First-principles data

We ran DFT-PBEsol on cleavage through a sheet of Pd on Co sites in the (0001) plane of Co [P63/mmc] (4.78 Pd per nm² or 1 per 4 primitive cells of the plane, neutral cell, cut between atomic planes 1.98 Å apart) (remark: not checked against measurements) and found that its ideal work of separation to form two relaxed surfaces is 4.55 J/m².
We ran r²SCAN+rVV10 on r²SCAN geometries on decohesion between adjacent (100) planes in nickel monosilicide (NiSi) [Pnma] (MnP-type structure, axes b < a < c, cut between atomic planes 0.87 Å apart, with Ni outermost on one side and Si on the other, reconstructed in a cell of 5.56 × 6.69 Å) (remark: not checked against measurements; r2SCAN probably overstates the clean faces' magnetism) and found that its Griffith work of fracture after relaxation (both fracture surfaces together, lowest-energy structure identified by r2SCAN) is 4.63 J/m².
When decohesion between adjacent (101̄0) planes in tantalum nitride (TaN) [P6̄m2] (isostructural with WC, split between atomic planes initially 1.70 Å apart, exposing N on one face and Ta on the opposite face) is calculated with r²SCAN+rVV10 on r²SCAN geometries (remark: not checked against measurements), the Griffith work of fracture after relaxation in a 1×1 in-plane cell (both fracture surfaces together) is 4.96 J/m², the unrelaxed work of separation (both surfaces combined) is 7.67 J/m² and the peak cohesive stress in unrelaxed cleavage, approximated by the stress at r2SCAN's peak-stress opening is 64.9 GPa.
When (110) cleavage through a layer of interstitial H in copper (Cu) [Fm3̄m] (2.77 H atoms/nm² (1 per 4 primitive surface cells), charge-neutral supercell, cleaved between atomic layers 1.26 Å apart) is calculated with PBEsol on rescaled r²SCAN geometries (remark: not checked against measurements), the ideal work of separation to form two relaxed surfaces is 3.61 J/m².
When decohesion between adjacent (210) planes in magnesium oxide (MgO) [Fm3̄m] (interlayer spacing 0.94 Å at the cut, mixed Mg/O termination on both faces) is calculated with HSE06 on r²SCAN geometries (remark: not checked against measurements), the Griffith work of fracture after relaxation in a 1×1 in-plane cell (both fracture surfaces together) is 3.47 J/m².
When (111) cleavage through a layer of interstitial H in aluminum (Al) [Fm3̄m] (Γ_H = 29.04 nm⁻² (2 per primitive 2D cell), cell charge q = 0, cleaved between atomic planes spaced by 2.30 Å) is calculated with PBEsol on rescaled r²SCAN geometries (remark: not checked against measurements; the guests by themselves already part the crystal), the ideal work of separation to form two relaxed surfaces is -0.099 J/m².
We ran r²SCAN+rVV10 on r²SCAN geometries on decohesion between adjacent (100) planes in molybdenum (Mo) [Im3̄m] (fracture between atomic planes initially 1.58 Å apart, faces reconstructed with lateral cell size 4.46 × 4.46 Å) (remark: not checked against measurements; r2SCAN probably overstates the clean faces' magnetism) and found that its Griffith work of fracture after relaxation (both fracture surfaces together, lowest-energy structure identified by r2SCAN) is 7.51 J/m².
When decohesion at a (0001) layer of phosphorus atoms substituting for ruthenium in ruthenium (Ru) [P6₃/mmc] (3.95 P atoms/nm² (1 per 4 primitive surface cells), charge-neutral supercell, cleaved between atomic layers 2.13 Å apart) is calculated with r²SCAN+rVV10 on r²SCAN geometries (remark: not checked against measurements), the ideal work of separation to form two relaxed surfaces is 5.39 J/m².
We ran HSE06 on r²SCAN geometries on decohesion between adjacent (100) planes in carbon (C) [Fd3̄m] (interlayer spacing 0.89 Å at the cleavage plane) (remark: not checked against measurements; may be of another magnetic state) and found that its Griffith work of fracture after relaxation in a 1×1 in-plane cell (both fracture surfaces together) is 19.24 J/m².
When cleavage on the (10-10) plane of AlN [P63mc] (wurtzite structure, cut between atomic planes 1.79 Å apart, with Al and N outermost on both sides) is calculated with DFT-r2SCAN (remark: not checked against measurements), the Griffith work of fracture after relaxation in a 1×1 in-plane cell (both fracture surfaces together) is 4.85 J/m², the unrelaxed work of separation (both surfaces combined) is 6.01 J/m², the maximum traction under rigid separation is 44.5 GPa, the opening δ at σ_max is 0.45 Å and the unrelaxed cleavage energy per broken bond is 2.90 eV.
When cleavage on the (001) plane of TaAl3 [I4/mmm] (D022 structure, cut between atomic planes 2.12 Å apart, with Al outermost on one side and Ta and Al on the other) is calculated with DFT-r2SCAN (remark: not checked against measurements), the Griffith work of fracture after relaxation in a 1×1 in-plane cell (both fracture surfaces together) is 4.45 J/m², the unrelaxed work of separation (both surfaces combined) is 4.66 J/m², the maximum traction under rigid separation is 31.0 GPa, the opening δ at σ_max is 0.65 Å and the unrelaxed cleavage energy per broken bond is 0.53 eV.
When decohesion between adjacent (110) planes in tantalum carbide (TaC) [Fm3̄m] (interlayer spacing 1.58 Å at the cut, mixed Ta/C termination on both faces) is calculated with RPBE on rescaled r²SCAN geometries (remark: not checked against measurements; may be of another magnetic state; may depend on the slab's thickness), the Griffith work of fracture after relaxation in a 1×1 in-plane cell (both fracture surfaces together) is 5.99 J/m².
When the C54 TiSi2(001) / about 5 Å of melt-quenched TiN / C54 TiSi2(001) junction (the lowest in energy of 3 small samples, listed from the bottom up, close-packed rows parallel, with a the shortest axis and c the longest) is calculated with DFT-PBEsol (remark: the same calculation in r2SCAN missed its lab check; a learned potential made the glass; the film has reacted with the leads; the parted faces rebuild), the W_sep (relaxed) at the weakest rigid cut is 3.50 J/m².
We ran PBEsol on rescaled r²SCAN geometries on cleavage on the (210) plane of NaCl [Fm-3m] (cut between atomic planes 1.25 Å apart, with Na and Cl outermost on both sides) (remark: not checked against measurements) and found that its Griffith work of fracture after relaxation in a 1×1 in-plane cell (both fracture surfaces together) is 0.560 J/m², its unrelaxed work of separation (both surfaces combined) is 0.624 J/m² and its peak cohesive stress in unrelaxed cleavage, approximated by the stress at r2SCAN's peak-stress opening is 3.68 GPa.
We ran r²SCAN+rVV10 on r²SCAN geometries on decohesion between adjacent (0001) planes in molybdenum phosphide (MoP) [P6̄m2] (WC-type, stepped cleavage, 3.24 × 5.60 Å surface cell) (remark: not checked against measurements) and found that its Griffith work of fracture after relaxation (both fracture surfaces together, lowest-energy structure identified by r2SCAN) is 5.73 J/m².
We ran DFT-r2SCAN on cleavage on the (001) plane of WSi2 [I4/mmm] (C11b structure, cut between atomic planes 1.32 Å apart, with Si outermost on both sides) (remark: not checked against measurements) and found that its Griffith work of fracture after relaxation in a 1×1 in-plane cell (both fracture surfaces together) is 5.36 J/m², its unrelaxed work of separation (both surfaces combined) is 5.44 J/m², its maximum traction under rigid separation is 37.8 GPa, its opening δ at σ_max is 0.6 Å and its unrelaxed cleavage energy per broken bond is 0.58 eV.
We ran r²SCAN+rVV10 on r²SCAN geometries on decohesion between adjacent (010) planes in hafnium oxide (HfO₂) [P2₁/c] (baddeleyite polymorph, lattice parameters a < b < c, monoclinic angle 100°, split between atomic planes spaced by 0.08 Å to give two oxygen-terminated surfaces) (remark: not checked against measurements; may depend on the slab's thickness; the slab may have begun to change phase, so it may depend on the thickness) and found that its Griffith work of fracture after relaxation in a 1×1 in-plane cell (both fracture surfaces together) is 3.78 J/m².
We ran r²SCAN+rVV10 on r²SCAN geometries on cleavage on the (211) plane of TiN [Fm-3m] (cut between atomic planes 0.86 Å apart, with Ti and N outermost on both sides) (remark: not checked against measurements; r2SCAN probably overstates the clean faces' magnetism) and found that its Griffith work of fracture after relaxation in a 1×1 in-plane cell (both fracture surfaces together) is 6.61 J/m², its unrelaxed work of separation (both surfaces combined) is 8.66 J/m² and its peak cohesive stress in unrelaxed cleavage, approximated by the stress at r2SCAN's peak-stress opening is 55.8 GPa.
When decohesion between adjacent (0001) planes in Al₃Pd₂ [P3̄m1] (D513 structure, cut between atomic planes 1.50 Å apart, with Al outermost on both sides) is calculated with PBEsol on rescaled r²SCAN geometries (remark: not checked against measurements), the Griffith work of fracture after relaxation in a 1×1 in-plane cell (both fracture surfaces together) is 3.19 J/m², the unrelaxed work of separation (both surfaces combined) is 3.29 J/m² and the peak cohesive stress in unrelaxed cleavage, approximated by the stress at r2SCAN's peak-stress opening is 20.9 GPa.
We ran HSE06 on r²SCAN geometries on cleavage on the (101) plane of MgF2 [P42/mnm] (rutile-type structure, cut between atomic planes 1.00 Å apart, with F outermost on both sides) (remark: not checked against measurements) and found that its Griffith work of fracture after relaxation in a 1×1 in-plane cell (both fracture surfaces together) is 1.551 J/m².
We ran RPBE on rescaled r²SCAN geometries on decohesion between adjacent (0001) planes in Al₃Ni₂ [P3̄m1] (D513 structure, cut between atomic planes 1.44 Å apart, with Al outermost on both sides) (remark: not checked against measurements) and found that its Griffith work of fracture after relaxation in a 1×1 in-plane cell (both fracture surfaces together) is 3.14 J/m², its unrelaxed work of separation (both surfaces combined) is 3.22 J/m² and its peak cohesive stress in unrelaxed cleavage, approximated by the stress at r2SCAN's peak-stress opening is 21.5 GPa.
We ran DFT-PBEsol on cleavage through a sheet of Sb on Fe sites in the (110) plane of Fe [Im-3m] (4.55 Sb per nm² or 1 per 4 primitive cells of the plane, neutral cell, cut between atomic planes 1.97 Å apart) (remark: not checked against measurements) and found that its ideal work of separation to form two relaxed surfaces is 4.01 J/m².
When decohesion between adjacent (111) planes in rhodium (Rh) [Fm3̄m] (interlayer spacing 2.19 Å at the cleavage plane) is calculated with PBEsol on rescaled r²SCAN geometries (remark: not checked against measurements), the Griffith work of fracture after relaxation in a 1×1 in-plane cell (both fracture surfaces together) is 4.90 J/m², the unrelaxed work of separation (both surfaces combined) is 4.95 J/m² and the peak cohesive stress in unrelaxed cleavage, approximated by the stress at r2SCAN's peak-stress opening is 37.8 GPa.